DD-r2SCAN predicts that a pair made of a gallium-for-zirconium substitution and a gallium-for-zirconium substitution in baddeleyite (zirconium dioxide) (minimum-energy configuration at every charge state) (remark: its two charges lie on unlike sites or axes; not checked against measurements) has a transition level ε(0/2−) measured from the VBM of 1.88 eV, a pressure coefficient of the (0/-2) transition level relative to the valence band maximum of 4 meV/GPa and a pressure coefficient of EC − ε(0/-2) of -3 meV/GPa.
r2SCAN+rVV10 gives an F atom (bonded to C, and to Hf of the surface) of intact adsorbed CHF3 on monoclinic HfO2(001) after fluorination, with 7.6 F atoms/nm² in bridge sites (0.95 nm⁻² coverage) (remark: one of several forms of this termination; the surface is metastable, as it has a lower form) a F-C bond distance of 1.41 Å, a F–Hf(surf) bond length of 2.39 Å and a height above the topmost non-hydrogen atom of the adsorbate-free surface of 1.1 Å.
hybrid DFT (HSE06) gives a Si vacancy with added 3 H near the interface of nitrided SiO2 on 4H-SiC(11-20) (2.2 Å on the 4H-SiC side of interface 1) (remark: one site in one model; shallow levels aren't counted) a trap charge state in equilibrium with EF at Ev of 4H-SiC of 1 e and an equilibrium charge state at EF = EC in 4H-SiC of -1 e.
r2SCAN+rVV10 gives atomic N adsorbed on bare Ge(111), with adatoms and rest atoms (2×2) (adsorbate density 0.60 nm^-2) (remark: a bond of the surface opens) an adsorption-induced deformation energy of the surface of 2.37 eV, an interaction energy of the deformed adsorbate and surface of -6.01 eV, a non-local van der Waals contribution to the adsorption energy of -0.02 eV, a change in zero-point energy upon adsorption of 0.09 eV and a maximum harmonic frequency of the adsorbate of 983 cm-1.
PBEsol on HSE06 geometries predicts that an O vacancy with added 2 H (charge +4; 0.5 Å into the amorphous InGaZn4O7 from the interface; nearest its centre are H at 0.6 Å, O at 1.0 Å and H at 1.5 Å) in a stack of amorphous HfO2 film on amorphous InGaZn4O7 (remark: atoms' shifts narrowly missed their lab check; one small model of the interface; includes a wider rearrangement of the stack; an unsure alignment; atoms move off their sites; the passivant doesn't stay bonded at the defect; the defect has rebonded away from its first site) has an initial-state O 1s XPS shift produced by the defect at a single atomic site 1.0 Å from its center of 1.41 eV, a defect-induced O 1s XPS binding energy shift in the initial-state approximation for the one atom of the lower-valued of 2 types located 2.1 Å from the center of the defect of 0.58 eV, a defect-induced initial-state O 1s binding-energy shift for one atom 2.1 Å from the defect center (higher-valued of 2 site types at that distance) of 1.68 eV, an initial-state Zn 2p XPS shift produced by the defect at a single atomic site 2.2 Å from its center of 0.70 eV, an initial-state O 1s XPS shift produced by the defect at a single atomic site 2.3 Å from its center of 0.22 eV and an initial-state Hf 4f XPS shift produced by the defect at a single atomic site 2.4 Å from its center of 0.62 eV.
HSE06 on r2SCAN geometries gives InN (space group P63mc) with 2.78% O occupancy of the N sites (8.9×10²⁰ O atoms per cm³) (neutral dopants in a periodic supercell, undoped r2SCAN lattice parameters, without SOC) (remark: this method missed its lab check) a height of the Fermi level above the valence band top of 2.113 eV, an optical band gap widening of 1.623 eV, an electron optical mass of 0.383 m_e and an unscreened plasma frequency of 1.79 eV.
one-shot HSE06 on r2SCAN+rVV10 orbitals and geometries gives a free-standing (10-10) film of 6 cation layers cut from wurtzite (P63mc) AlN (3×2 cell, bare, doped with 1 Lu for Al per 92 Å² cell, dopants in the second cation layer) (remark: not checked against measurements) a solution energy (taking up rock-salt LuN and giving off wurtzite AlN) of 1.461 eV per Lu.
binary-encounter-Bethe (BEB) theory on G0W0 levels//ωB97X-D3(BJ) predicts that gaseous BCl(OMe) (name: chloro(methoxo)boron) (remark: not checked against measurements) has a total ionisation cross section σ_ion for 10 eV electrons of 0.142 Å², a total ionisation cross section σ_ion for 12 eV electrons of 0.341 Å², a total ionisation cross section σ_ion for 15 eV electrons of 1.25 Å², a total ionisation cross section σ_ion for 20 eV electrons of 3.31 Å², a total ionisation cross section σ_ion for 30 eV electrons of 6.43 Å² and a total ionisation cross section σ_ion for 50 eV electrons of 9.11 Å².
DFT (PBEsol) predicts that a periodically repeated stack of (100)-oriented TiO2 and SiO2 layers on a common anatase lattice (2+2 cation planes per period, unconstrained cell, P2/m, ideal anatase parent axes) (remark: the same calculation in PBEsol on the r2SCAN+rVV10 structure missed its lab check) has an optical relative permittivity parallel to a of 4.24, a high-frequency dielectric constant along b of 5.01 and an ε^∞_cc of 4.54.
DFT (r2SCAN) predicts that cleavage on the (101) plane of TiO2 in P42/mnm (rutile-type structure, cut between atomic planes 0.97 Å apart, with O outermost on both sides) (remark: not checked against measurements; may depend on the slab's thickness) has a Griffith work of fracture after relaxation in a 1×1 in-plane cell (both fracture surfaces together) of 2.52 J m⁻².
rev-vdW-DF2 predicts that SiH2Cl2(ads) → SiHCl2(ads) + H(ads) on Me-amd-precovered (3.2 nm⁻²) Co/Si-terminated CoSi(100) (1.56 nm² cell, Me-amd: N,N'-dimethylacetamidinate) (remark: not checked against measurements; it may split as it lands; the layer rearranges into a lower form than its reference; the layer has a lower arrangement that the search missed) has a ΔEr (each adsorbed species calculated separately) of -0.47 eV.
HSE06 on r2SCAN+rVV10 geometries predicts that the polar Pca2₁ phase of HfO2 with 6.25 cat.% Sc and compensating vacancies on 1.56% of O sites ((001) film, 0% biaxial strain, one Hf30Sc2O63 SQS, lowest-barrier unconstrained switching path found, 32 f.u.) (remark: not checked against measurements; the path passes a structure below both polar states) has a polarization switching barrier of 34.4 meV per formula unit.
ωB97M-V//ωB97X-D3(BJ) predicts that the gas-phase dissociation Se(NH2)(OtBu)⁺ → Se(NH2) + OtBu⁺ (rearranged) (remark: not checked against measurements) has a ΔE of dissociation at 0 K of 0.27 eV.
HSE06 on r2SCAN geometries gives an extra Ba atom in porous organosilicate glass (SiCOH) with two methyl groups to three Si (charge +2, Fermi level at mid-gap, mean over cells' lowest sites) (remark: not checked against measurements; the glass is a bond-switching model) a solution energy relative to a free Ba atom of -3.64 eV.
r2SCAN+rVV10 predicts that perovskite-phase BaZrO3 with 2 yttrium substituted for barium and 1 barium vacancy for every 8 formula units (minimum-energy arrangement among those tried, cell and ions relaxed to zero stress, Pmm2) (remark: not checked against measurements) has an effective number of neighbours coordinating barium of 10.0, a max. Ba displacement from ideal site of 0.19 Å, an average Zr bond length of 2.101 Å, a shortest Zr bond length of 2.032 Å, an effective number of neighbours coordinating zirconium of 5.9 and a max. Zr displacement from ideal site of 0.10 Å.
DFT (r2SCAN) predicts that an O atom (bonded to 1 In and 3 Zn; 3.53 Å from the defect) (the lower in coupling of 2 such) at an O vacancy holding one H (charge +1; as H on metal; the missing O was bonded to 4 Zn; nearest metals Zn at 1.9 Å, Zn at 1.9 Å, Zn at 2.4 Å, Zn at 3.1 Å and Zn at 3.2 Å) in amorphous oxide of In and Zn in the atomic ratio 1:2 (remark: such values missed their lab check; a learned potential made the glass) has a nuclear quadrupole coupling constant C_Q of ¹⁷O of -1.44 MHz and an EFG tensor asymmetry of 0.75.
hybrid DFT (HSE06) predicts that a pair made of a vacancy on the silicon sublattice and a vanadium-for-silicon substitution in 4H-silicon carbide (h and k Si sites, moment 0 μB for q = +1 and 1 μB for q = 0, metastable structure for q = +1) (remark: the same atoms are lower as another defect; the spin is unsure; may be a broken-symmetry spin state; such energies were too low in their lab check) has a photon energy of vertical emission on electron capture at charge +1, if radiative of 2.79 eV and a vertical photoionisation energy for hole release from charge state +1 of 0.35 eV.
LAK predicts that substitutional C_O in an a-HfO2/a-SiO2 stack between TiN(001) electrodes with an O excess of 1.7 nm⁻² (in the electrode's outer plane at interface 2 (with the amorphous SiO2), at a site bonded to 1 Si + 1 Ti, 8.6×10¹³ per cm²) (remark: one site in one model; the defect moves or rebonds away from this site; includes a wider rearrangement of the stack; only its sign was checked against measurements) has a Δφbn (positive if EWF rises) of 0.05 eV.
DFT (r2SCAN) gives an O atom (bonded to 2 Ga and 1 Zn; 2.85 Å from the defect) at interstitial H (charge -1; as H on metal; nearest metals Zn at 1.7 Å, Ga at 1.8 Å, Ga at 2.7 Å, Zn at 2.8 Å and Zn at 3.0 Å) in amorphous oxide of Ga and Zn in the atomic ratio 1:2 (remark: such values missed their lab check; a learned potential made the glass; usually not the lowest form at this charge; includes a lasting rearrangement of the glass) a nuclear quadrupole coupling constant C_Q of ¹⁷O of 5.93 MHz and an EFG tensor asymmetry of 0.47.
DFT (r2SCAN) predicts that an arsenic-for-aluminum substitution in w-aluminum nitride (N↑ − N↓ equivalent to 1 μB at q = -3 and 0 μB at q = -4) (remark: one charge is never the lowest (negative U); an unsure charge correction; one charge would lose its carrier to a band; this method missed its lab check) has a transition level ε(3−/4−) measured from the VBM of 5.02 eV and a transition level ε(3−/4−) measured down from the CBM of -0.11 eV.
DFT (r2SCAN) predicts that N on O's site next to N on O's site in cubic Y2O3 in Ia-3 (charge +2, C2 symmetry, local vibrational mode: the only one, mainly a stretch of N-N) (remark: its lab check passed, but had no case like this) has a ¹⁴N → ¹⁵N isotope shift of the harmonic frequency with both defect N atoms substituted of -48.6 cm-1.
DFT (PBEsol) predicts that the band of the skeletal bend at CH bonded to two C and Ru (mixed with the antisymmetric Ru-C stretch of CH bonded to two C and Ru; the lower in wavenumber of 2 such; 2 modes per cell) at the reacting site after the step RuCp2 → Ru(C5H5)* + C5H5* on bare Ir(111) (1.0 nm² cell) (remark: not checked against measurements; the product may have lower forms) has an infrared intensity I⊥ (per cell, field perpendicular to the surface plane) of 0.1 km/mol.
LAK on r2SCAN geometries gives an O atom (bonded to 3 Ga; 2.82 Å from the defect) at an O vacancy holding one H (charge +1; as H on metal; the missing O was bonded to 3 Ga; nearest metals Ga at 1.8 Å, Ga at 2.1 Å, Ga at 2.4 Å, Ga at 3.2 Å and Ga at 3.5 Å) in Ga2O3 (amorphous) (remark: such values missed their lab check; a learned potential made the glass) a nuclear quadrupole coupling constant C_Q of ¹⁷O of 6.19 MHz.
rev-vdW-DF2 gives the band of the O-H stretch of weakly hydrogen-bonded OH bonded to Si (one mode per cell) at the reacting site after the step O-HfCl3* + H2Se → O-HfCl2(SeH)* + HCl (earlier: HfCl4 binds at O-H and loses Cl as HCl) on α-cristobalite SiO2(101) with a single-silanol density of 4.9 nm⁻² (computational cell 1.6 nm² in area) (remark: such values missed their lab check in r2SCAN+rVV10; the product may have lower forms) a vibrational frequency in the harmonic approximation of 3266 cm-1.